DFT results

We ran G0W0@r2SCAN on tetragonal LiTiO₂ (#141) and found that its reduction in band dispersion at EF by G₀W₀ corrections to r²SCAN is 6 %, its G0W0 occupied bandwidth (r2SCAN starting point) is 1.13 eV and its quasiparticle renormalization factor Z at EF from G₀W₀ on top of r²SCAN is 0.574. We ran G0W0@r2SCAN on cubic perovskite BaNbO₃ and found that its reduction in band dispersion at EF by G₀W₀ corrections to r²SCAN is 9 %, its G0W0 occupied bandwidth (r2SCAN starting point) is 1.01 eV and its quasiparticle renormalization factor Z at EF from G₀W₀ on top of r²SCAN is 0.64.